Simulation summary

AlSeCl (Pmmn), at 1.5 GPa by DD-r2SCANH → theoretical direct gap Eg,dir 2.880 eV
MnFe₈Ni₃ (Pmmm), at 10 GPa by PBEsol+SOC → magnetization M 2.10 μB/atom
Sc₂TaCo (Imm2), +2% biaxial strain parallel to (010) by r2SCAN+rVV10 → theoretical Eg 0.00 eV
MgFeSn (P4/nmm), uudd state by DFT-r2SCAN → highest spin magnetic moment among all atomic sites 2.654 μB